Compound & Space group & Case & Functional & Result \\
\hline
TaCuTe3 & #38 & - & PET-OMAD-S (machine-learned potential) & shear modulus (Hill average) 22.13 GPa; Young's modulus (Hill average) 58.39 GPa \\
rhombohedral PbBaF$_4$ & R$\bar{3}$m, No. 166 & - & SevenNet-l3i5 (machine-learned potential) & shear modulus (Hill average) 23.85 GPa; Young's modulus (Hill average) 63.43 GPa; elastic constant C11 92.35 GPa; elastic constant C12 47.68 GPa; elastic constant C13 46.16 GPa; elastic constant C33 93.18 GPa \\
triclinic RuAs$_4$ & P$\bar{1}$, No. 2 & - & PET-OMAD-S (machine-learned potential) & shear modulus (Hill average) 71.44 GPa; Young's modulus (Hill average) 176.7 GPa; Poisson's ratio (Hill average) 0.237; longitudinal speed of sound in a polycrystal 5.406 km/s; transverse speed of sound in a polycrystal 3.175 km/s; elastic Debye temperature 394.2 K \\
WC-type ZrS & - & - & LDA & shear modulus (Hill average) 98.80 GPa; Young's modulus (Hill average) 246.5 GPa; elastic constant C11 242.7 GPa; elastic constant C12 102.1 GPa; elastic constant C13 118.6 GPa; elastic constant C33 315.8 GPa \\
NaLi5Bi2 & P3m1 & on the lattice of NaLi5Sb2 & PET-OMat-S+D3(BJ) (machine-learned potential) & shear modulus (Hill average) 22.51 GPa; Young's modulus (Hill average) 55.23 GPa; elastic constant C11 77.91 GPa; elastic constant C12 20.22 GPa; elastic constant C13 8.38 GPa; elastic constant C33 74.53 GPa \\
Cr2HfAlN4 & P2/m & - & PET-OMat-S (machine-learned potential) & shear modulus (Hill average) 161.2 GPa; Young's modulus (Hill average) 399.9 GPa; Poisson's ratio (Hill average) 0.240; longitudinal speed of sound in a polycrystal 7.693 km/s; transverse speed of sound in a polycrystal 4.499 km/s; elastic Debye temperature 700.8 K \\
tetragonal VTaC$_2$ & P4/mmm, No. 123 & - & PET-OMat-S (machine-learned potential) & shear modulus (Hill average) 190.3 GPa; Young's modulus (Hill average) 471.1 GPa; elastic constant C11 551.3 GPa; elastic constant C12 208.9 GPa; elastic constant C13 136.1 GPa; elastic constant C33 630.3 GPa \\
tetragonal BiRu$_4$P & P4mm, No. 99 & - & PET-OMat-S (machine-learned potential) & shear modulus (Hill average) 36.61 GPa; Young's modulus (Hill average) 101.4 GPa; elastic constant C11 189.9 GPa; elastic constant C12 124.4 GPa; elastic constant C13 131.3 GPa; elastic constant C33 171.0 GPa \\